[vdW-DF2] Hf3Zr5C4S2O2 (space group Pm): average DOS within approximately ±0.4 eV of the Fermi level = 0.293 states/eV per atom
[HSE03] WCoPt2(100) (space group I4/mmm), 7.5 Å thick (remark: doubtful: it includes the strain energy of another functional's geometry): surface energy γ = 2.24 J/m²
[GGA-PBEsol] VS (space group P-6m2): average DOS within approximately ±0.4 eV of the Fermi level = 0.679 states/eV per atom
[HSE12s] stannite-type Cu2CoSnSe4: calculated max. energy gap near EF = 1.150 eV, calculated HOMO-LUMO energy gap ΔEHL = 1.150 eV, largest atomic spin magnetic moment = 2.659 μB
[r2SCAN+SOC] PtAg5(10-10) (space group P-62m), 12.8 Å thick (remark: doubtful: it includes the strain energy of another functional's geometry): surface energy γ = 1.08 J/m²
[r²SCAN] Ta3V3Rh2 (space group R32), (10-10) surface, 10.0 Å film: average DOS within approximately ±0.2 eV of the Fermi level = 1.067 states/eV per atom
[r2SCAN+rVV10] K3Ni2F7 (space group I4/mmm), neutral F vacancy (site 1 of 3), 24-atom cell (remark: not the ground state): total magnetization of the cell = 7 μB, largest atomic spin magnetic moment = 1.765 μB
[DFT-LDA] Sc4In3AlN8 (space group Pm), neutral Al antisite on the In site (site 2 of 3), supercell size: 32 atoms, reference: pure elements (remark: doubtful: it includes the strain energy of another functional's geometry): defect formation enthalpy ΔHf = -2.21 eV
[r2SCAN+SOC] β-W, substitutional Cu (12-fold site), site fraction 1/32: substitution energy = 1.13 eV
[GGA-PBEsol] MnAl (space group P4/mmm), Hg substituting for Al, 1 in 16: average DOS within approximately ±0.4 eV of the Fermi level = 0.600 states/eV per atom, spin polarization around the Fermi energy = -38.76 %, total magnetization of the cell = 36.82 μB, largest atomic spin magnetic moment = 2.362 μB
[GGA-PBEsol] In2Ga2AlN5(100) (space group C2), 3.7 Å thick: IP = 5.16 eV
[rVV10] Sn4GeS4Se6 (space group Cm), sheet, 2 layers: harmonic mean of the directional hole effective masses = 0.422 m_e
[GGA-PBEsol] In2NP (space group P3m1), C atom occupying a P lattice site (site 1 of 2), site fraction 1/8 (remark: doubtful): substitution energy = 2.30 eV
[HSE06+D3] InSe2 (space group C2/m), two-dimensional crystal, layer count 2: average nearest-neighbor distance = 2.542 Å, vertical height h between the lowest and highest atoms = 19.15 Å, average interlayer spacing = 11.12 Å
[GGA-PBEsol] V4Ni2P3, (010) thin film, thickness ≈ 10 Å, indexed as {10-10} in the underlying hexagonal cell, W substituted for the outermost V: work function φ = 4.43 eV
[DFT-LDA] Zr2AuGe2 (space group P4/mbm), (100) surface, 13.6 Å film: average DOS within approximately ±0.2 eV of the Fermi level = 0.574 states/eV per atom
[GGA-PBEsol] La3Rh2In3 (space group P-1), neutral In-site vacancy (3-fold site), supercell size: 32 atoms, reference: pure elements: defect formation enthalpy ΔHf = 2.15 eV
[PBEsol+DMFT] Ti2Ni5Pd (space group I4/mmm): long-time d-shell moment in the paramagnet (maximum over sites) = 0.108 μB, maximum equal-time d-shell moment = 1.612 μB, effective mass enhancement = 1.209
[HSE] Sr2HgAsSb (space group Cmc21), (100) surface, 9.2 Å film: calculated energy band gap = 1.68 eV
[GGA-PBEsol] lithium-intercalated graphite (LiC6), (10-10) surface plane, 11.2 Å thick: surface energy γ = 4.09 J/m²
[BLYP] Ru2O5 (space group C2/c), F substituting for O (site 2 of 3), 1 in 20: average DOS within approximately ±0.4 eV of the Fermi level = 0.640 states/eV per atom
[r²SCAN] Ga4NP2As (space group P-4m2), neutral As-site vacancy, calculated in a cell of 32 atoms: average outward breathing displacement of the defect's nearest neighbours = -0.164 Å, greatest distance moved by any host atom = 0.177 Å
[HSE] Cd5ZnS4Se2 (space group P3m1), neutral Zn antisite on the Se site (site 1 of 2), supercell size: 36 atoms, reference: pure elements (remark: doubtful: it includes the strain energy of another functional's geometry): defect formation enthalpy ΔHf = 3.83 eV
[GGA-PBEsol] Hf3MoRu2 (space group P4/mmm): average DOS within approximately ±0.2 eV of the Fermi level = 0.655 states/eV per atom, Hill shear modulus = 87.48 GPa, Young's modulus E in the Hill approximation = 228.9 GPa, elastic stiffness c11 = 330.3 GPa, elastic stiffness c12 = 148.3 GPa, elastic stiffness c13 = 123.8 GPa
[r²SCAN] Al2S3(100) (space group C2/m), 22.3 Å thick: electron affinity = 4.33 eV
[PET-MAD-S 1.6 (machine-learned potential)] Ta4Mo5 (space group I4/mmm), Hf atom occupying a Ta lattice site, site fraction 1/12: substitution energy = 0.16 eV
[HSEsol] ScMnFe4 (space group F-43m), neutral Mn-site vacancy, calculated in a cell of 24 atoms: average DOS within approximately ±0.4 eV of the Fermi level = 0.559 states/eV per atom, spin polarization around the Fermi energy = -59.10 %, total magnetization of the cell = 50.9 μB, largest atomic spin magnetic moment = 3.945 μB
[HSE12] ullmannite-type IrSbSe(001), 6.2 Å thick: IP = 5.36 eV
[HSE] Ga2Al2P3As (space group P1), neutral P antisite on the As site (next to 2 Al and 2 Ga), supercell size: 32 atoms, reference: pure elements (remark: doubtful: it includes the strain energy of another functional's geometry): defect formation enthalpy ΔHf = -0.17 eV
[PET-MAD-S 1.6 (machine-learned potential)] Hf3Rh2PdGaAl2 (space group Amm2): minimum optical phonon frequency ω_min at the Γ point (imaginary modes negative) = 97.37 cm⁻¹
[PBEsol+SOC] Cr4Al(110) (space group I4/m), 4.5 Å thick (remark: doubtful): work function φ = 4.02 eV
[GGA-PBEsol] SrAu2AgGe, (010) thin film, t_film ≈ 9 Å, surface ∥ parent {100}_tet: work function φ = 3.68 eV